| crystal | symmetry | method | result |
|---|---|---|---|
| thorium nitride iodide (ThNI) | P4/nmm | r2SCAN+D4 | average volume per atom 26.5 Å³ per atom |
| Cu3Ni4SnV16O48 | C2 | HSE06 hybrid DFT | formation enthalpy -2.14 eV/atom |